Calculated properties

| compound | space group | system | method | remark | eigenvalue of A(²⁹Si) closest to zero [MHz] | intermediate-magnitude principal value of the ²⁹Si hyperfine tensor [MHz] | largest-magnitude principal value of the ²⁹Si hyperfine tensor [MHz] |
|---|---|---|---|---|---|---|---|
| HfSiO4 | I41/amd | Mn on Hf's site, charge 0, spin 3/2, about C2v symmetry, nucleus: Si with 4 O at 1.63 to 1.64 Å, 3.68 Å from the atom with the most spin, mean of 2 alike | HSE06 hybrid DFT | the isotropic part lacks core polarization | -3.09 | -3.12 | -4.42 |
| 4H-carborundum | - | titanium-for-silicon substitution adjacent to the carbon self-interstitial, 4H polytype, charge +1, spin 1/2, on the quasi-cubic site of Si, about Cs symmetry, nucleus: Si with 4 C at 1.84 to 1.89 Å, 3.26 Å from the atom with the most spin, mean of 2 alike | HSE06 hybrid DFT | this charge is never the stable one; the isotropic part lacks core polarization | -7.51 | -7.82 | -9.87 |
| beta-trisilicon tetranitride | P63/m | technetium-for-silicon substitution, charge 0, spin 1/2, about Cs symmetry, nucleus: Si with 4 N at 1.71 to 1.75 Å, 3.27 Å from the atom with the most spin, mean of 2 alike | HSE06 hybrid DFT | the isotropic part lacks core polarization | -21.2 | -21.4 | -26.4 |
| diamond cubic Si | Fd-3m | Ga on Si's site next to Pt on Si's site, charge 0, spin 1/2, about Cs symmetry, nucleus: Si with 1 Pt at 2.33 Å and 3 Si at 2.35 to 2.39 Å, 2.33 Å from the atom with the most spin, mean of 2 alike | HSE06 hybrid DFT | the isotropic part lacks core polarization | -11.9 | -13.6 | -32.1 |
| ZB indium monophosphide | - | silicon-for-indium substitution adjacent to hydrogen at an interstitial site, charge +1, spin 1/2, about C3v symmetry, nucleus: Si with 1 H at 1.75 Å and 3 P at 2.27 Å, part of the defect, 3.33 Å from the atom with the most spin | HSE06 hybrid DFT | this charge is never the stable one; the isotropic part lacks core polarization | -337 | -337 | -471 |